Computed values

B3LYP-D4/C-PCM run on the fourth intermediate in the aqueous cleavage of the Si-N bond of Si(NHSiH3)2(NH2)-NHSiH3 (a cluster model of silicon nitride) by HF, 3 further explicit waters, etchant at 1 mol/L, associative path; at this point: adduct finished: Si-N bond distance (bond to the leaving group) = 2.042 Å, silicon–fluorine distance in the new bond = 1.735 Å, angle subtended at the central atom by the added group and the leaving group = 180 °
RPBE//r2SCAN+rVV10 run on Nb(110) slab, initially bare, with H surface coverage of 1.1 atoms per square nanometre, removal of one surface atom as Nb(g), surface area of 0.92 nm² per cell (remark: not checked against measurements; an upper bound) finished: ΔE_rem (minimum over sites found, any ligands supplied by the surface) = 7.80 eV
HSE06 run on wurtzite AlN (P63mc), S on N's site next to Zr on Al's site, charge -1, spin 1/2, about C1 symmetry, nucleus: Zr with 4 N at 2.13 to 2.50 Å and 1 S at 2.42 Å, part of the defect and with the most spin (remark: the ground state is unsure) finished: site spin magnetisation (Voronoi-cell integration) = 0.487 electrons, s contribution to the site's PAW-sphere spin magnetisation = 0.027 electrons, PAW-sphere p spin population of the atom = -0.003 electrons, N_d↑ − N_d↓ in the atom's PAW sphere = 0.319 electrons, f-projected spin magnetization within the atom's PAW sphere = 0.001 electrons
TASK on r2SCAN geometries run on AlSb:Te (F-43m, N_Te = 5.4×10²⁰ cm⁻³, 3.12% of Sb sites), ordered neutral dopants, r2SCAN+rVV10 lattice parameters of the pristine host, spin-orbit coupling neglected (remark: not checked against measurements) finished: electron–dopant coupling strength (RMS matrix element × cell volume, Δk = 1.02 Å⁻¹, 0.02 eV from the CB edge) = 77 eV Å³
HSE06 on r2SCAN geometries run on substitutionally Zr-doped MgZnO2 (Pmc21, 6.25% of Zn sites, 1.3×10²¹ cm⁻³), ordered alloy, periodic dopants in charge state q = 0, undoped lattice parameters from r2SCAN, w/o SOC (remark: not checked against measurements) finished: calculated band gap E_g of the undoped host = 3.844 eV, calculated E_g between filled and empty bands (doped supercell, sampled k-points) = 1.178 eV
r2SCAN run on monoclinic Ga2O3, point defect O_i, total spin moment of 1 μB in the +1 charge state and 0 μB in the 0 charge state (remark: the host also self-traps holes; such energies were too low in their lab check) finished: vertical absorption energy for exciting a valence band electron to the defect at charge +1 = 2.15 eV
HISS run on one added water molecule (whole or as two hydroxyls) in amorphous In-Ga oxide (In:Ga = 1:5), mean over sites beside voids, Fermi level at the conduction band minimum, against water vapour (remark: a learned potential made the glass; not checked against measurements, and a related check on crystals missed; without dispersion) finished: defect formation energy in charge state 0, two-hydroxyl configuration = -0.78 eV, E_f for the molecularly incorporated configuration, charge 0 = -0.40 eV
PBEsol on r2SCAN geometries run on AlV2C (P63/mmc), point defect Hf_V (remark: not checked against measurements) finished: defect formation energy of dissolved Hf, chemical potentials fixed by bulk Hf and bulk V = 0.37 eV
PBE0-D3(BJ)//ωB97X-D3(BJ) run on gas-phase reaction Al(CH3CH(CH3)O)(CH3)2 + SiF(OSiH3)3 → Al(CH3CH(CH3)O)(CH3)F + Si(CH3)(OSiH3)3, second reactant: a molecular model of a fluoride; surface modeled: silica (remark: not checked against measurements) finished: enthalpy of reaction at 298 K = -48.8 kJ/mol
r2SCAN+rVV10//rev-vdW-DF2 run on CH3CC adsorbed on the Co/Si-terminated CoSi2(110) surface (remark: the same calculation in rev-vdW-DF2 missed its lab check) finished: formation energy w.r.t. CH4(g) + H2(g) = 3.73 eV
HSE06 on r2SCAN geometries run on amorphous BN (sp²-bonded) containing one interstitial Mo atom, q = +1 e, Fermi level in mid-gap, arithmetic mean over the global-minimum sites of the cells (remark: not checked against measurements; the glass is a bond-switching model; the glass settled further in some cells) finished: solution energy relative to a free Mo atom = -3.14 eV
r2SCAN run on Cu (Fm-3m), under uniaxial tension along [211], all other stress components relaxed finished: volume change at 1% tensile strain = 0.3 %, volume change at 2.5% tensile strain = 0.9 %, volume change at 5% tensile strain = 1.9 %, volume change at 7.5% tensile strain = 2.9 %
PBEsol on HSE06 geometries run on Si, nearest-neighbor Au_Si–S_Si pair, charge +1, spin 1, about C3v symmetry, nucleus: Si with 4 Si at 2.34 to 2.36 Å, 3.85 Å from the atom with the most spin, mean of 6 alike (remark: the ground state is unsure) finished: site spin magnetisation (Voronoi-cell integration) = 0.045 electrons
r2SCAN on HSE06 geometries run on ZrHfO4 (Pc), nearest-neighbor Mg_Hf–Si_Hf pair, polar orthorhombic phase, Hf and Zr in alternate (001) planes, charge -1, spin 1/2, about C1 symmetry, nucleus: O with 1 Hf at 2.04 Å, 1 Zr at 2.15 Å and 1 O at 2.34 Å, with the most spin (remark: this charge is never the stable one; in a test radical the isotropic part was over 25% off the all-electron value) finished: ¹⁷O A_iso = -84.6 MHz, ¹⁷O anisotropic HFCC A_aniso (A∥ = A_iso + 2A_aniso) = -107 MHz
r2SCAN+rVV10 on rescaled rev-vdW-DF2 geometries run on atomic boron incorporated interstitially just below the (100)-oriented Ir surface, energetically most favourable site 2.15–4.3 Å into the slab, at 1.7 B atoms per square nanometre (remark: the same calculation in rev-vdW-DF2 missed its lab check on pure metals; the real surface reconstructs, unlike this one) finished: absorption energy of B relative to BH3(g) − 3/2 H2(g) (negative = exothermic) = -0.34 eV, energy relative to the B adatom = 2.29 eV
RPBE ΔSCF on r2SCAN+rVV10 geometries run on bare Ta(110), surface Ta atom (bonded to 10 Ta, and to O of the adsorbate; 0.1 Å above the adsorbate-free surface's top heavy atom; one of 2 alike) beside reacted OH (split into O (on Ta) and H (on Ta)), coverage 0.81 per nm² (remark: other products may be lower) finished: Ta 4f7/2 BE (vs. E_F, one-point calibration to experiment) = 22.23 eV, Ta 4f7/2 CLS relative to the substrate component = 0.67 eV
r2SCAN+rVV10 run on tetragonal (P42/nmc) HfO2:Sr with Sr at a cation-site fraction of 6.25% and compensating V_O at an O-site fraction of 3.12%, 0% biaxial strain relative to the polar phase's (001) plane, lowest-energy orientation for this phase, one Hf30Sr2O62 SQS cell (remark: this method missed its lab check; the tetragonal cell is distorted, and is tetragonal only on average) finished: energy relative to the polar o-phase (Pca2_1) film = 1.5 meV per formula unit
rev-vdW-DF2 run on hexagonal La2O3, clean (0001) surface, ordered monolayer of the sulfonic acid C12H26O3S (R-SO3H → RSO3* + H*, R = dodecyl, H* on a surface anion), areal density 4.99 nm⁻², 2-molecule supercell (remark: not checked against measurements; includes a rearrangement of the surface) finished: monolayer formation energy per molecule from the uncoated substrate and the vapor (negative values favorable) = -2.63 eV, monolayer formation energy per unit area from the uncoated surface and the gas (negative if favourable) = -13.1 eV/nm²
r2SCAN+rVV10 run on bare β-Si3N4(0001), reaction SiH(NMe2)3 → SiH(NMe2)2* + NMe2* (dissociative adsorption), in-plane supercell area of 1.50 nm² (remark: so low a frequency is only rough) finished: lower bound for the imaginary frequency ν‡ at the saddle point = 94 cm⁻¹
r2SCAN ΔSCF on r2SCAN+rVV10 geometries run on a-HfO2 (6.7 F/nm²), surface Hf atom (bonded to 5 O and F, and to C of the adsorbate; 3.3 Å below the adsorbate-free surface's top heavy atom) beside intact adsorbed AlEt3, at a coverage of 0.84/nm² (remark: its lab check passed, but had no case like this; one small patch, and a learned potential made the glass; the surface is metastable, as it has a lower form; its calibration, in a metal, may not carry over; less sure for a transition metal in a compound) finished: Hf 4f7/2 core-level binding energy (CLBE, from the surface's pre-adsorption vacuum level, aligned to one measured peak) = 22.61 eV
HSE06 ΔSCF on r2SCAN geometries run on amorphous In-Ga-Zn oxide (In:Ga:Zn = 3:2:1), Ga atom (neighbours O at 1.85, 1.91, 1.99, 2.00 and 2.02 Å; nearest metal In at 3.04 Å; 2.62 Å from the defect) at interstitial H (charge +1; as a hydroxyl; nearest metals In at 2.6 Å, In at 2.6 Å, Ga at 2.6 Å, Ga at 2.7 Å and In at 3.0 Å) (remark: not checked against measurements; a learned potential made the glass; without the cell's charged background, about 0.2 eV higher per unit of positive charge) finished: XPS chemical shift ΔE_b of the Ga 2p level relative to its mean in the defect-free film = 0.01 eV
r2SCAN+rVV10 run on polar o-HfO2 with 12.5% of the cations replaced by Ti, (111) thin film, in-plane biaxial strain -2%, one Hf28Ti4O64 quasirandom supercell, homogeneous ferroelectric switching along the polar/spacer layer-exchange path finished: cell volume per cation at the saddle point = 33.11 Å3, calculated band gap (at the transition state) = 3.65 eV
ωB97X-D3(BJ) run on post-reaction complex for the gas-phase ligand metathesis Zr(CH3)F3 + Al(CH3)3 → Zr(CH3)2F2 + Al(CH3)2F, singlet spin state finished: Zr–F separation for the bond that undergoes scission in the reaction = 2.17 Å, MBO of the Zr–F bond that breaks in the reaction = 0.37, Al–C separation for the bond that undergoes scission in the reaction = 4.38 Å, MBO of the Al–C bond that breaks in the reaction = 0.00, Zr–C distance (bond formed in the reaction) = 2.20 Å, MBO(Zr–C) for the bond formed during the reaction = 1.08
PBE0-D3(BJ)/SMD//B3LYP-D4 run on reaction SiH2F-SiH3 + F⁻ (Si-Si cleavage, aqueous, Si cluster model), associative pathway, 3 additional explicit waters, etchant concentration 1 mol/L (remark: this method missed its lab check; rough, as its top isn't a saddle) finished: activation free energy at 25 °C (largest rise from the reactants or any earlier minimum) = 66.9 kJ/mol, log10(k_Eyring/s⁻¹) per bond at 25 °C with 1 mol/L etchant = 1.1
r2SCAN run on SiC (F-43m), compressive loading in the [110] direction, uniaxial stress state finished: minimum Christoffel stiffness over all directions and polarizations (12% strain in compression) = 24.4 GPa
r2SCAN+rVV10 run on short-circuited TiN(111)/Al0.67Sc0.33N(0001)/TiN(111) capacitor with a wurtzite film and Ti-terminated electrodes, 8 cation planes thick, ordered alloy with zigzag chains of the rarer cation, rock-salt TiN strained to fit the film, abrupt single-domain model, polarized from bottom to top, with one added N atom in the layer of cation plane 5 from the bottom, one per 55 Å², neutral cell, planes counted from the interface that the polarization points away from (remark: not checked against measurements; the electrode is strained by up to 5.6%) finished: N(E_F) in cation plane 7 = 0.0082 per eV per cation, N(E_F) in cation plane 8 = 0.035 per eV per cation
RPBE//rev-vdW-DF2 run on *Mo(NH2)(PF3)4 → *Mo(PF3)4 + *NH2 on β-Mo2N(001) (Mo/N-terminated) (remark: only an estimate, as no saddle converged) finished: activation energy from the adsorbed reactant = 1.25 eV
HSE06 run on monoclinic ZrO2 (P21/c), nearest-neighbor Cl_O–Ta_Zr pair, charge +1, spin 1/2, on the O site with 3 Zr at a mean 2.09 Å, about C1 symmetry, nucleus: Cl with 1 Ta at 2.37 Å, 2 Zr at 2.45 to 2.61 Å and 3 O at 2.63 to 2.71 Å, part of the defect, 2.37 Å from the atom with the most spin finished: C_Q(³⁵Cl) = -13.5 MHz, asymmetry parameter of the electric-field-gradient (EFG) tensor = 0.89, site spin magnetisation (Voronoi-cell integration) = 0.027 electrons, s contribution to the site's PAW-sphere spin magnetisation = -0.001 electrons, PAW-sphere p spin population of the atom = -0.004 electrons, N_d↑ − N_d↓ in the atom's PAW sphere = 0.008 electrons
r2SCAN + T-matrix and Boltzmann transport run on zinc-blende BN, point defect W_i, uncharged defects, concentration 1×10^20 cm^-3 (remark: this method missed its lab check) finished: lattice contribution to thermal conductivity at 300 K including boundary scattering with L_b = 20 nm = 41.9 W/(m K), lattice contribution to thermal conductivity at 300 K including boundary scattering with L_b = 100 nm = 74.0 W/(m K), lattice contribution to thermal conductivity at 300 K including boundary scattering with L_b = 1000 nm = 98.1 W/(m K)
HSE06 run on GaN, nearest-neighbor F_N–Sc_Ga pair, total spin moment of 1 μB in the +1 charge state and 0 μB in the 0 charge state (remark: one charge is never the lowest (negative U); it has rearranged away from the named sites; such values missed their lab check) finished: full width at half maximum of the emission band at 0 K for hole capture at charge 0 = 0.46 eV
HSE06 run on paratellurite (TeO2), point defect Gd_Te finished: shortest Gd–O separation, defect charge +3 = 2.25 Å, distance of the Gd atom from the lattice site, charge +3 = 0.93 Å, shortest Gd–O separation, defect charge +2 = 2.28 Å, distance of the Gd atom from the lattice site, charge +2 = 0.93 Å, shortest Gd–O separation, defect charge +1 = 2.25 Å, distance of the Gd atom from the lattice site, charge +1 = 0.63 Å
r2SCAN run on substitutionally Sb-doped MgZnO2 (Pmc21, 6.25% of Mg sites, 1.3×10²¹ cm⁻³), ordered alloy, periodic array of neutral dopants, at the undoped r2SCAN lattice, site symmetry m (remark: not checked against measurements; another form is close in energy, and other methods may prefer it) finished: free-cell lattice strain along a = 0.343 %, relaxed-cell strain along b = 0.224 %, fractional change in the c lattice constant if the supercell were relaxed = 1.214 %, ratio of linear lattice strain to dopant concentration, ε/N = 4.48 Å3, calculated ΔE_g from dopant-induced strain only = -0.067 eV